Computed values

rev-vdW-DF2 predicts that a (111) film of ScIr3 (about 9 Å thick, with La for the outermost Sc) has a work function Φ of 2.68 eV.